Computed values

When GeMoO4 in P21 is calculated with r2SCAN, the ρ is 6.33 g cm⁻³, the energy relative to competing phases is 19 meV per atom, the atomization energy per atom is 5.42 eV per atom and the electronic DOS g(E_F) is 0.08 per eV per atom.
We ran r2SCAN+rVV10 on triclinic Sc3Se3S in P-1 and found that its volume is 22 Å3/atom.
When the (10-12) surface of hexagonal Y2ScBi2Te in P6_3/mmc is calculated with r2SCAN, the work function is 2.9 eV.
When orthorhombic LaScHfO5 in Fddd is calculated with r2SCAN, the volume is 14 Å3/atom.
We ran r2SCAN on monoclinic Sr3WP4 in P2_1/c and found that its volume is 28 Å3/atom.
When Li2NiMn2AlO8 in C2/m is calculated with r2SCAN+U, the enthalpy of formation is -2.2 eV per atom.
When cubic CsNiO2 in Fd-3m is calculated with r2SCAN+U, the volume is 18 Å3/atom.
When monoclinic IrTaNbO7 in Cc is calculated with r2SCAN+rVV10, the net magnetization is 0.0 Bohr magnetons per atom.